amorphous InGaZnO4, Ga atom (bonded to 4 O at 1.82 to 1.88 Å), quenched sample no. 6, free of defects | r2SCAN (remark: such values missed their lab check; a learned potential made the glass; the sign means little, as η is near 1) | quadrupole coupling C_Q of ⁷¹Ga -13.6 MHz | field-gradient asymmetry η 0.96